non-crystalline HfO2 with an areal fluorine density of 6.7 atoms nm⁻², reaction MoO2Cl2 → MoO2Cl* + Cl* (with one of the surface's O pulled off it and onto the Mo in the product's settled form), 1.19 nm² supercell, gas pressure 10 Pa | transition-state theory on r2SCAN+rVV10 (remark: this method missed its lab check on sticking probabilities; includes a rearrangement of the surface; one patch of a glass that a learned potential made; the slab has a lower form) | Arrhenius activation energy of the reaction from the adsorbed state at 250 °C: 0.57 eV | lg(A/s⁻¹) for the forward reaction of the adsorbed reactant, T = 250 °C: 12.9 | log10[k(250 °C)/s⁻¹] for the adsorbed precursor state reacting: 7.5 | log₁₀ of the forward reaction rate per surface site (s⁻¹) at 250 °C, back reaction ignored: 4.2
bare TiN(100), reaction LaCp3 → C15H14La* + H* (by C-H scission, on the surface's metal atoms; LaCp3 = tris(cyclopentadienyl)lanthanum) at a full inhibitor layer of aniline (bound by aniline → C6H6N* + ½ H2; 4.5 per nm²), less one molecule per cell,, 1.78 nm² cell, gas at 10 Pa | transition-state theory on r2SCAN+rVV10 (remark: not checked against measurements; assumes that the H is carried off; other bonds change too; with estimated vibrations) | log10 of the net turnover frequency in s⁻¹ at 150 °C, neglecting competing reactions: -0.7 | log10 of the net turnover frequency in s⁻¹ at 250 °C, neglecting competing reactions: -0.8 | log10 of the net turnover frequency in s⁻¹ at 350 °C, neglecting competing reactions: -0.8